face-centered cubic vanadium / PET-OMat-S (machine-learned potential) / energy relative to the bcc structure 213.0 meV/atom